Simulation summary

When a Zn atom (bonded to 4 O at 1.88 to 1.99 Å) in amorphous indium gallium zinc oxide with an atomic ratio of In:Ga:Zn = 1:1:4 (pristine, quenched model 6) is calculated with r2SCAN with semicore states (remark: such values missed their lab check; a learned potential made the glass), the zinc-67 quadrupolar coupling C_Q is -16.9 MHz.
We ran TASK on r2SCAN+rVV10 geometries on a zero-bias junction of FE Hf₀.₅Zr₀.₅O₂(001) (Pca2_1) with W-terminated WN(0001) on both sides (8 cation layers thick, ordered alloy, NiAs-type WN strained to match the film, abrupt interfaces, single domain, polarization relative to cubic fluorite) (remark: the same calculation in r2SCAN+rVV10 missed its lab check; the electrode is strained by up to 7.2%; sensitive to spin; includes any change in the interface's bonding) and found that its electron barrier change ΔΦn upon polarization switching (away from the electrode minus toward it) is -0.16 eV.
When a W atom (bonded to 2 O and 2 Cl, and to O of the surface) of intact adsorbed WO2Cl2 on α-cristobalite SiO2(101) with 4.9 single silanols per nm² (coverage 0.61 per nm²) is calculated with r2SCAN on r2SCAN+rVV10 geometries, the Bader charge on W in the ground state is 2.66 e, the Bader charge on core-ionised W, counting the hole's positive charge is 2.48 e and the adsorbate Bader electron gain in the core-hole state (overstates charge transfer) is 0.12.
We ran r2SCAN on r2SCAN+rVV10 geometries on a surface Pd atom (bonded to 9 Pd, and to Si of the adsorbate; level with the adsorbate-free surface's top heavy atom; one of 2 alike) beside reacted SiHCl3 (split into Cl3Si (on Pd) and H (on Pd)) on bare Pd(111) slab (adsorbate coverage of 0.95 per nm²) (remark: other products may be lower) and found that its Bader charge on Pd in the ground state is -0.15 e and its Bader charge on core-ionised Pd, counting the hole's positive charge is 0.09 e.
When Ir on B's site in zinc-blende BP (F-43m) (in the growth that favours it most, with chemical potentials relative to the elements of -1.08 eV for Ir and -0.26 eV for B) is calculated with r2SCAN with HSE06 band edges (remark: not checked against measurements), the ΔEf(q = +2) with the Fermi energy at the VBM is 2.70 eV, the ΔEf(q = +1) with the Fermi energy at the VBM is 3.08 eV, the ΔEf(q = 0) with the Fermi energy at the VBM is 4.05 eV, the ΔEf(q = -1) with the Fermi energy at the VBM is 5.97 eV and the formation energy with the Fermi level at midgap is 4.05 eV.
We ran LAK on r2SCAN geometries on F-substituted R3m InGaZnO₄ (O-site fraction 1%, dopant density 4.9×10²⁰ cm⁻³) (layered crystal, Ga and Zn never sharing a layer, neutral dopant supercell, 3m site bonded to 1 Ga and 3 Zn, cell not relaxed after doping (undoped r2SCAN lattice), no spin-orbit) (remark: the same calculation in HSE06 missed its lab check; another form is close in energy, and other methods may prefer it) and found that its computed change in Eg with doping (host-like valence edge to host-like conduction edge) is -0.003 eV.
We ran RPBE//rev-vdW-DF2 on the dissociation of adsorbed SiI₃CH₃ to adsorbed SiI₂CH₃ and I on Sc/Si-terminated ScSi(010) (unit cell with c < a < b) (remark: it probably has a faster way to split; an earlier saddle may be higher; a reactant or product has no intact minimum) and found that its transition-state energy referenced to the vapour-phase reactant is -1.68 eV.
When the second transition state in the aqueous cleavage of the Si-N bond of Si(OSi(OH)3)(OH)2-NHSiH3 (a cluster model of nitride with silica on it) by H3PO4 with H3O⁺ (3 further explicit waters, etchant at 1 mol/L, its parts already together, associative path; at this point: Si-N breaks) is calculated with ωB97M-V/SMD//B3LYP-D4, the WBI(Si–N_leaving) is 0.15, the charge of the central Si in Knizia's intrinsic atomic orbital scheme is 1.93 e and the intrinsic atomic orbital (IAO) charge of the departing nitrogen is -0.99 e.
We ran HSE06 hybrid DFT on a Si vacancy defect near the (111) Si/SiO₂ interface (4.0 Å on the Si side of interface 1, site bonded to 4 Si atoms) (remark: one site in one model; a nearby site is lower; a lower state of another sort isn't counted; this method missed its lab check) and found that its vertical trap level ET − EV(Si) for charge 0 → -1 is 1.04 eV, its Franck-Condon relaxation energy in charge state -1 after the vertical transition from 0 is 0.21 eV, its vertical trap level ET − EV(Si) for charge -1 → 0 is 0.42 eV, its Franck-Condon relaxation energy in charge state 0 after the vertical transition from -1 is 0.42 eV and its mass-weighted displacement ΔQ between charge states 0 and -1 is 6.7 amu^½ Å.
We ran PBE0-D3(BJ)//ωB97X-D3(BJ) (ωB97X-V for some structures) on the gas-phase reaction MoO2(acac)2 + SiH(NH2)3 → MoH(O)2(acac) + Si(NH2)3(OC(CH3)(CHC(O)(CH3))) (second reactant: a molecular model of a hydride on nitride; surface modeled: silicon nitride; acac: acetylacetonate) (remark: not checked against measurements; part of the path wasn't followed, so the barrier may be higher) and found that its enthalpy of the singlet transition state relative to the separated reactants at 298 K is 101.9 kJ/mol.
When the Hᵢ–V_P center in zinc-blende indium phosphide (F-43m) (charge +1, spin 1/2, about Cs symmetry, nucleus: P with 4 In at 2.54 to 2.56 Å, 2.56 Å from the atom with the most spin, mean of 2 alike) is calculated with PBEsol on HSE06 geometries (remark: this charge is never the stable one), the spin-up minus spin-down electron count in the atom's Voronoi cell is 0.072 electrons.
When a Mo atom (in ClMoO2; bonded to 2 O and Cl, and to N and O of the surface) of the adsorbed product of the step N-H* + MoO2Cl2 → N-MoO2Cl* + HCl on aminated monoclinic HfO2(001), with 3.8 bridging NH2 and 3.8 bridging OH per nm² (coverage 0.95 per nm²) is calculated with HSE06 ΔSCF on r2SCAN+rVV10 geometries (remark: not checked against measurements; the surface is metastable, as it has a lower form; the product may have lower forms; less sure, as electrons probably drifted into a level that the hole pulls down; less sure for a transition metal in a compound), the EB(Mo 3d5/2) − EB(Mo 3d5/2, Mo bonded to 2 O and 2 Cl in MoO₂Cl₂ gas) is -3.01 eV.
When the [0001]-oriented step edge on the (10-10) face of cobalt (P6₃/mmc) (one-layer step derived from non-reconstructed vicinal (6-1-50), 13.5 Å terraces capped by a narrowly spaced plane pair, energetically preferred edge termination at the PBEsol level, its lowest-coordination site being Co with 7 nearest neighbors, mean value for Co atoms having 10 neighbors inside a 2.92 Å radius) is calculated with DFT (PBEsol), the outward displacement from the bulk position normal to the vicinal surface is 0.01 Å, the average relative bond-length change Δd/d_bulk is -0.5 %, the centre of the occupied d band (εd − EF) is -2.13 eV and the atomic moment μat is 1.65 Bohr magnetons.
We ran ωB97X-D3(BJ) on the association complex formed by W(CH₃)₃F₃ and Al(CH₃)₃ in the gas phase before they exchange ligands to yield W(CH₃)₄F₂ and Al(CH₃)₂F (in the singlet electronic state) and found that its S_rel (298 K, 1 bar, separated reactants as zero) is -175.9 J/(mol K) and its Hirshfeld group charge Q of the atoms originating from the first reactant is 0.29 e.
We ran DFT (PBEsol) on Mn on In's site in zinc-blende InAs (F-43m) (charge -1, 5 unpaired electrons) and found that its manganese–arsenic distance for the 4 closest arsenic neighbors is 2.49 Å.
We ran r2SCAN meta-GGA on Ca at a Σ = 5 (001) twist boundary in bcc Mo (0.99 nm² per solute atom) (remark: this method missed its lab check) and found that its E_seg,min (from a bulk Mo substitutional site, negative if bound) is -1.15 eV.
We ran ωB97M-V/SMD//B3LYP-D4 with 12 explicit outer waters on [Zr(C₇H₅O₃)(OH)₃(H₂O)₂] (solvent: water) (octahedral, singlet, ligand bound by 1 carboxyl O, protonated at phenolic O; ligand, in any protonation state: salicylate) and found that its intrinsic atomic orbital charge summed over the explicit outer waters is 0.12 e.
We ran HSE06 hybrid DFT on near-interface O vacancy in HfSiO₄/Si(001) (site bound to 2 Si in amorphous HfSiO₄, 0.8 Å from interface 1, where HfSiO₄ meets the upper (001) face of silicon) (remark: one site in one model) and found that its total spin magnetization in charge state 0 is 0.00 Bohr magnetons and its smallest Si-Si interatomic distance across the vacant site (charge state 0) is 2.48 Å.
We ran HSE06 hybrid DFT on the Ca_Al–Ca_Al center in wurtzite aluminum nitride (charge -1, spin 1/2, about Cs symmetry, nucleus: Ca with 5 N at 2.17 to 2.81 Å, part of the defect, 2.27 Å from the atom with the most spin) (remark: the isotropic part lacks core polarization) and found that its ⁴³Ca principal hyperfine constant A1 (smallest in magnitude) is 1.80 MHz, its Ca-43 hyperfine principal value with the intermediate modulus is 2.03 MHz and its ⁴³Ca hyperfine tensor eigenvalue of largest absolute value is -4.41 MHz.
When the aqueous cleavage of the Si-Si bond of Si(OH)-Si at a corner of a ten-atom cage cut from silicon and capped with H, as on a (111) face (a cluster model of silicon) by water (helped by H3PO4) (3 extra explicit H2O, [etchant] = 1 M, associative alternative to the lowest pathway found) is calculated with PBE0-D3(BJ)/SMD//B3LYP-D4 (remark: this method missed its lab check; the vibrations don't confirm a saddle), the largest free energy barrier at 25 °C measured from the reactants or any preceding minimum is 111.5 kJ/mol.
We ran HSE06-D3(BJ)//r2SCAN+rVV10 on the etch step H(g) → H (on its neighbour Si), with the surface's Si-Si parted (the first reaction of H• near the Si-Si back bond of (*Ge)(*GeCl)(*Si)SiCl) on Si₀.₅Ge₀.₅(100)-(2×1), with one Cl on each dimer atom (surface area of 1.22 nm² per cell) (remark: not checked against measurements; one random arrangement of the alloy) and found that its initial-state adsorption energy E_ads (negative values indicate binding) is -0.02 eV and its reaction energy from the separated reactants to the product is -0.95 eV.
When diffusion of subsurface B toward the Cu(110) surface (1.8 × 10¹⁴ B atoms/cm², migration from the most favorable site 2.15–4.3 Å deep to the most favorable one no deeper than 2.15 Å) is calculated with BEEF-vdW + harmonic transition-state theory on rescaled rev-vdW-DF2 geometries and vibrations (remark: not checked against measurements), the log₁₀[k(200 °C)/s⁻¹] is 8.8, the log₁₀[k(300 °C)/s⁻¹] is 9.6 and the log₁₀[k(400 °C)/s⁻¹] is 10.2.
When the Si(NHSiH₃)₂F-NHSiH₃ cluster (model of silicon nitride) at the second transition state of aqueous Si-N cleavage by HF with H₃PO₄ (3 further explicit waters, etchant at 1 mol/L, its parts already together, associative path; at this point: H transfer) is calculated with B3LYP-D4/C-PCM, the Si(central)–N(leaving) bond length is 1.790 Å and the imag. freq. (abs. value) is 957 cm⁻¹.
We ran optB88-vdW//rev-vdW-DF2 on the reaction Si₂H₆* → 2 SiH₃* on Si-terminated C54-TiSi₂(111) precovered with 1.7 C₆H₆ per nm² (in-plane cell area 1.82 nm²) (remark: the same calculation in rev-vdW-DF2 missed its lab check on clean surfaces' barriers; an adsorbed state may be short-lived; it may split as it lands; the saddle is mainly another motion than the bond's breaking; further bonds break past the saddle) and found that its forward barrier Ea,fwd, referenced to the adsorbed reactant is 0.29 eV.